{"compound": "(001) rutile tin(IV) oxide surface", "space_group": "P4_2/mnm, no. 136", "system": "4.8 Å thin film", "lab value": "SnO2 (P42/mnm): ionisation energy = 8.6 eV", "method": "PBEsol", "ionization energy [eV]": 6.25}
{"compound": "hexagonal lanthanum sesquioxide", "space_group": "P-3m1, no. 164", "system": "neutral vacant lanthanum site (Va_La), 30-atom supercell, O-rich conditions", "method": "PBE", "remark": "doubtful: it includes the strain energy of another functional's geometry", "defect formation energy [eV]": 3.89}
{"compound": "Ti3W2Si3", "space_group": "P63/mcm", "method": "r²SCAN", "remark": "doubtful: the average over energy may be far from the value at the Fermi level itself, and can even change the other way", "density of states within about 0.4 eV of the Fermi level [states/eV per atom]": 0.618}
{"compound": "GdErV2O8", "space_group": "I-4m2", "method": "PET-OMat-S (machine-learned potential)", "shear modulus (Hill average) [GPa]": 47.48, "Young's modulus (Hill average) [GPa]": 126.5, "highest zone-centre vibration of the computed cell [cm⁻¹]": 866.8, "energy of mixing from ErVO4 and GdVO4 in the I41/amd structure [meV/atom]": 3.537, "Poisson's ratio (Hill average)": 0.332, "longitudinal speed of sound in a polycrystal [km/s]": 5.837}
{"compound": "HfTaSe4", "space_group": "P2/m", "system": "sheet, 1 layer", "method": "LDA", "work function [eV]": 5.16}
{"compound": "(11-20) HgZnTe2 surface", "space_group": "R3m, no. 160", "system": "6.8 Å thin film", "method": "revPBE", "ionization energy [eV]": 5.06}
{"compound": "(010) aluminum orthotantalate surface", "space_group": "Pbcn, no. 60", "system": "16.9 Å thin film", "method": "PBEsol", "surface energy [J/m2]": 1.40}
{"compound": "(001) NbIrSi surface", "space_group": "Pnma, no. 62", "system": "3.6 Å thin film", "method": "PBEsol", "work function [eV]": 4.31}
{"compound": "TiSiO4", "space_group": "P2/c", "system": "N substituting for O (next to 2 Si and 1 Ti), 12.5% N", "method": "PBE", "net spin moment of the cell [μB]": 1, "largest spin moment on one atom [μB]": 0.529}
{"compound": "ζ′-Au5Sn", "system": "neutral vacant gold site (Va_Au) (next to 9 Au and 3 Sn), 24-atom simulation cell", "method": "PBEsol", "remark": "doubtful", "density of states within about 0.4 eV of the Fermi level [states/eV per atom]": 0.306}
{"compound": "magnesium telluride", "system": "(10-10) surface slab, ca. 12 Å thick, outermost tellurium exchanged for sulfur", "method": "PBE", "mean distance to the nearest neighbour [Å]": 2.605, "height between the outermost atoms [Å]": 8.371, "distance from a replaced site to the nearest atom of the rest of the film [Å]": 2.356}
{"compound": "h-magnesium monoxide", "space_group": "P6_3/mmc, no. 194", "system": "neutral vacant magnesium site (Va_Mg), 32-atom simulation cell", "method": "r²SCAN", "net spin moment of the cell [μB]": 2, "largest spin moment on one atom [μB]": 0.324}
{"compound": "Th2O2SeS", "space_group": "P4mm, no. 99", "method": "r²SCAN", "static permittivity": 25.3}
{"compound": "(100) tetragonal diplatinum silicide surface", "system": "7.9 Å thin film", "method": "PBEsol", "density of states within about 0.2 eV of the Fermi level [states/eV per atom]": 0.528}
{"compound": "Ge2TeSe", "system": "two-dimensional structure", "method": "HSE03", "electron affinity [eV]": 3.30}
{"compound": "Al5In3O12", "space_group": "P1, no. 1", "method": "SevenNet-0 (machine-learned potential)", "bulk modulus [GPa]": 176}